First-principles data

According to r2SCAN, Cl on the Al site at the Σ11 (113)[1-10] symmetric tilt grain boundary in L1_2 Al3Sc (one Al atom replaced by solute per 1.11 nm² of GB, 1.3 Å from the boundary plane) (remark: not checked against measurements) has a segregation energy relative to a substitutional site in bulk Al3Sc (negative = favorable segregation) of -0.66 eV.